Calculations on Sc2ZrInN in P4/mmm with DFT-r2SCAN (remark: metallic, and in good metals electrons carry most of the heat) yield a ratio of bulk modulus to shear modulus of 1.45, a longitudinal wave speed cL of 6.45 km s⁻¹, a transverse sound velocity of 3.87 km s⁻¹, a mean sound speed of 4.28 km s⁻¹, a Debye characteristic temperature of 488 K and a minimal lattice thermal conductivity (k_min) of 1.2 W/(m·K).
Calculations on Ba7Mn(BO3)6 in #148 with r2SCAN+U yield a ratio of bulk modulus to shear modulus of 2.35, a longitudinal wave speed cL of 4.79 km s⁻¹, a transverse sound velocity of 2.50 km s⁻¹, a mean sound speed of 2.79 km s⁻¹, a Debye characteristic temperature of 341 K and a minimal lattice thermal conductivity (k_min) of 0.91 W/(m·K).
Calculations on In2GeS4 in #62 with DFT-r2SCAN yield a ratio of bulk modulus to shear modulus of 2.01, a longitudinal wave speed cL of 4.06 km s⁻¹, a transverse sound velocity of 2.22 km s⁻¹, a mean sound speed of 2.48 km s⁻¹, a Debye characteristic temperature of 260 K and a minimal lattice thermal conductivity (k_min) of 0.59 W/(m·K).
Calculations on Sc2Mg5Al in Amm2 with DFT-r2SCAN (remark: metallic, and in good metals electrons carry most of the heat) yield a ratio of bulk modulus to shear modulus of 1.84, a longitudinal wave speed cL of 6.24 km s⁻¹, a transverse sound velocity of 3.51 km s⁻¹, a mean sound speed of 3.90 km s⁻¹, a Debye characteristic temperature of 417 K and a minimal lattice thermal conductivity (k_min) of 0.95 W/(m·K).
With r2SCAN+U, we obtain for La2CoMnO6 in P21/c a ratio of bulk modulus to shear modulus of 2.14, a longitudinal wave speed cL of 6.26 km s⁻¹, a transverse sound velocity of 3.36 km s⁻¹, a mean sound speed of 3.75 km s⁻¹, a Debye characteristic temperature of 490 K and a minimal lattice thermal conductivity (k_min) of 1.4 W/(m·K).
Calculations on Cu2InBS4 in #82 with DFT-r2SCAN yield a ratio of bulk modulus to shear modulus of 2.36, a longitudinal wave speed cL of 5.64 km s⁻¹, a transverse sound velocity of 2.93 km s⁻¹, a mean sound speed of 3.28 km s⁻¹, a Debye characteristic temperature of 377 K and a minimal lattice thermal conductivity (k_min) of 0.95 W/(m·K).
Calculations on HfPd2Au6 in C2/m with DFT-r2SCAN (remark: metallic, and in good metals electrons carry most of the heat) yield a ratio of bulk modulus to shear modulus of 3.99, a longitudinal wave speed cL of 3.55 km s⁻¹, a transverse sound velocity of 1.54 km s⁻¹, a mean sound speed of 1.74 km s⁻¹, a Debye characteristic temperature of 200 K and a minimal lattice thermal conductivity (k_min) of 0.55 W/(m·K).
Calculations on BaMg4Ag2Zn in R-3m with DFT-r2SCAN (remark: metallic, and in good metals electrons carry most of the heat) yield a ratio of bulk modulus to shear modulus of 1.69, a longitudinal wave speed cL of 3.89 km s⁻¹, a transverse sound velocity of 2.23 km s⁻¹, a mean sound speed of 2.48 km s⁻¹, a Debye characteristic temperature of 254 K and a minimal lattice thermal conductivity (k_min) of 0.55 W/(m·K).
Calculations on La2ZrS5 in #62 with DFT-r2SCAN yield a ratio of bulk modulus to shear modulus of 2.00, a longitudinal wave speed cL of 5.16 km s⁻¹, a transverse sound velocity of 2.83 km s⁻¹, a mean sound speed of 3.15 km s⁻¹, a Debye characteristic temperature of 334 K and a minimal lattice thermal conductivity (k_min) of 0.76 W/(m·K).
With DFT-r2SCAN, we obtain for MgPtAl in P-62m (remark: metallic, and in good metals electrons carry most of the heat) a ratio of bulk modulus to shear modulus of 3.15, a longitudinal wave speed cL of 4.57 km s⁻¹, a transverse sound velocity of 2.16 km s⁻¹, a mean sound speed of 2.43 km s⁻¹, a Debye characteristic temperature of 283 K and a minimal lattice thermal conductivity (k_min) of 0.76 W/(m·K).
With DFT-r2SCAN, we obtain for Mn8Ge in #69 (remark: metallic, and in good metals electrons carry most of the heat) a ratio of bulk modulus to shear modulus of 2.24, a longitudinal wave speed cL of 4.49 km s⁻¹, a transverse sound velocity of 2.38 km s⁻¹, a mean sound speed of 2.66 km s⁻¹, a Debye characteristic temperature of 323 K and a minimal lattice thermal conductivity (k_min) of 0.85 W/(m·K).
Calculations on Sr2CaNbO6 in #14 with DFT-r2SCAN yield a ratio of bulk modulus to shear modulus of 2.10, a longitudinal wave speed cL of 6.34 km s⁻¹, a transverse sound velocity of 3.42 km s⁻¹, a mean sound speed of 3.82 km s⁻¹, a Debye characteristic temperature of 468 K and a minimal lattice thermal conductivity (k_min) of 1.2 W/(m·K).
With DFT-r2SCAN, we obtain for Sr2Cu3InGe4 in #115 (remark: metallic, and in good metals electrons carry most of the heat) a ratio of bulk modulus to shear modulus of 1.92, a longitudinal wave speed cL of 4.37 km s⁻¹, a transverse sound velocity of 2.42 km s⁻¹, a mean sound speed of 2.70 km s⁻¹, a Debye characteristic temperature of 297 K and a minimal lattice thermal conductivity (k_min) of 0.70 W/(m·K).
Calculations on Gd2Hf2O7 in C2/m with DFT-r2SCAN yield a ratio of bulk modulus to shear modulus of 3.65, a longitudinal wave speed cL of 4.63 km s⁻¹, a transverse sound velocity of 2.07 km s⁻¹, a mean sound speed of 2.34 km s⁻¹, a Debye characteristic temperature of 273 K and a minimal lattice thermal conductivity (k_min) of 0.75 W/(m·K).
With DFT-r2SCAN, we obtain for LaGa3(BO3)4 in #155 a ratio of bulk modulus to shear modulus of 2.97, a longitudinal wave speed cL of 7.46 km s⁻¹, a transverse sound velocity of 3.59 km s⁻¹, a mean sound speed of 4.04 km s⁻¹, a Debye characteristic temperature of 560 K and a minimal lattice thermal conductivity (k_min) of 1.8 W/(m·K).
Calculations on CuSF in #2 with DFT-r2SCAN yield a ratio of bulk modulus to shear modulus of 2.58, a longitudinal wave speed cL of 4.86 km s⁻¹, a transverse sound velocity of 2.45 km s⁻¹, a mean sound speed of 2.75 km s⁻¹, a Debye characteristic temperature of 339 K and a minimal lattice thermal conductivity (k_min) of 0.93 W/(m·K).
With DFT-r2SCAN, we obtain for Zr6Rh16Si7 in Fm-3m (remark: metallic, and in good metals electrons carry most of the heat) a ratio of bulk modulus to shear modulus of 2.55, a longitudinal wave speed cL of 6.12 km s⁻¹, a transverse sound velocity of 3.10 km s⁻¹, a mean sound speed of 3.48 km s⁻¹, a Debye characteristic temperature of 422 K and a minimal lattice thermal conductivity (k_min) of 1.1 W/(m·K).
With DFT-r2SCAN, we obtain for YMg6Zr in #123 (remark: metallic, and in good metals electrons carry most of the heat) a ratio of bulk modulus to shear modulus of 1.71, a longitudinal wave speed cL of 5.48 km s⁻¹, a transverse sound velocity of 3.14 km s⁻¹, a mean sound speed of 3.49 km s⁻¹, a Debye characteristic temperature of 362 K and a minimal lattice thermal conductivity (k_min) of 0.79 W/(m·K).
Calculations on La3Zn2Al in P-3m1 with DFT-r2SCAN (remark: metallic, and in good metals electrons carry most of the heat) yield a ratio of bulk modulus to shear modulus of 1.82, a longitudinal wave speed cL of 3.77 km s⁻¹, a transverse sound velocity of 2.12 km s⁻¹, a mean sound speed of 2.36 km s⁻¹, a Debye characteristic temperature of 234 K and a minimal lattice thermal conductivity (k_min) of 0.50 W/(m·K).
With DFT-r2SCAN, we obtain for MgAgAl2 in #63 (remark: metallic, and in good metals electrons carry most of the heat) a ratio of bulk modulus to shear modulus of 2.24, a longitudinal wave speed cL of 5.49 km s⁻¹, a transverse sound velocity of 2.90 km s⁻¹, a mean sound speed of 3.24 km s⁻¹, a Debye characteristic temperature of 367 K and a minimal lattice thermal conductivity (k_min) of 0.91 W/(m·K).
Calculations on CaLa14Mg in #123 with DFT-r2SCAN (remark: metallic, and in good metals electrons carry most of the heat) yield a ratio of bulk modulus to shear modulus of 1.26, a longitudinal wave speed cL of 2.83 km s⁻¹, a transverse sound velocity of 1.76 km s⁻¹, a mean sound speed of 1.94 km s⁻¹, a Debye characteristic temperature of 172 K and a minimal lattice thermal conductivity (k_min) of 0.31 W/(m·K).
With DFT-r2SCAN, we obtain for La4CuGa3 in #123 (remark: metallic, and in good metals electrons carry most of the heat) a ratio of bulk modulus to shear modulus of 2.07, a longitudinal wave speed cL of 3.72 km s⁻¹, a transverse sound velocity of 2.02 km s⁻¹, a mean sound speed of 2.25 km s⁻¹, a Debye characteristic temperature of 226 K and a minimal lattice thermal conductivity (k_min) of 0.49 W/(m·K).
With r2SCAN+rVV10, we obtain for C4H12N4O6 in #15 a ratio of bulk modulus to shear modulus of 2.80, a longitudinal wave speed cL of 4.04 km s⁻¹, a transverse sound velocity of 1.99 km s⁻¹, a mean sound speed of 2.23 km s⁻¹, a Debye characteristic temperature of 329 K and a minimal lattice thermal conductivity (k_min) of 1.1 W/(m·K).
Calculations on Mn2ZrNbO8 in #65 with r2SCAN+U (remark: metallic, and in good metals electrons carry most of the heat) yield a ratio of bulk modulus to shear modulus of 2.05, a longitudinal wave speed cL of 7.86 km s⁻¹, a transverse sound velocity of 4.27 km s⁻¹, a mean sound speed of 4.77 km s⁻¹, a Debye characteristic temperature of 636 K and a minimal lattice thermal conductivity (k_min) of 1.8 W/(m·K).